Calculated properties

the reaction Ir(MeCp)* + O* → Ir* + cyclo[C(CH3)(O)CHCHCHCH]* on Ir(211); rev-vdW-DF2 (remark: the saddle is only one stage's, and another may be higher; the barrier may be too low, as DFT didn't follow the whole path; DFT didn't follow the whole path); TS Ir···C distance (bond cleavage) 2.77 Å; C-O bond length in the transition state (forming bond) 1.43 Å; rigid-slab imaginary frequency at the first-order saddle point, given as a positive number 54 cm-1; net adsorbate charge at the transition state from Bader analysis -0.48 e; zero-point vibrational energy correction to the forward reaction barrier -0.03 eV
the reaction Ir(CO)2* → Ir(CO)* + CO* on Al/Ir-terminated IrAl(110); rev-vdW-DF2 (remark: an earlier saddle may be higher); TS Ir···C distance (bond cleavage) 2.59 Å; rigid-slab imaginary frequency at the first-order saddle point, given as a positive number 176 cm-1; net adsorbate charge at the transition state from Bader analysis -1.27 e; zero-point vibrational energy correction to the forward reaction barrier -0.04 eV